Simulation summary

Calculations on AlGaAs₂ [Cm] with PW91 (remark: doubtful: it includes the strain energy of another functional's geometry) yield a formation energy of -0.44 eV/atom.